First-principles data

Crystal; System; Method; Remark; Single-point removal energy of neutral F with no geometry optimization [eV]
F-modified Cl-Si(111) (originally one Cl on each top Si, 5.2 F/nm² in place of Cl); recoil ejection of F from the surface, PKA: F with 1 F–Si bond to the surface, depth from topmost atom: 0.45 Å, direction: outward normal, cell: 1.15 nm², temperature: 0 K; r2SCAN+rVV10 on r2SCAN geometries; the same calculation in r2SCAN missed its lab check on differences between elements' cohesive energies; 5.78